DFT results

Formula	System	Functional	Remark	Stable charge state at the VBM of amorphous Si3N4 [e]	Stable charge state with the Fermi level at the conduction band minimum of a-Si3N4 [e]
N vacancy in the near-interface region of a SiO2/Si3N4 heterostructure	5.0 Å deep in the a-Si3N4 layer measured from interface 2, bonded to 3 Si	TASK	one site in one model; shallow levels aren't counted	1	-3